Calculations on Cu on Ga's site with added H near the interface of amorphous Al2O3 on amorphous InGaZnO4 (1.9 Å into the amorphous InGaZnO4 from interface 1) with HSE06 (remark: one site in one model; includes a wider rearrangement of the stack; its depth differs with its charge; not checked against measurements) yield a hydrogen binding energy with respect to interstitial H 4.7 Å into amorphous InGaZnO4 (positive = bound), Fermi level at the valence-band maximum of amorphous InGaZnO4 of -0.90 eV.